DFT results

Q: What does PET-OMAD-S (machine-learned potential) give for tetragonal SrCuO2?
A: The lowest zone-center optical phonon frequency (negative if imaginary) is 141.9 cm^-1.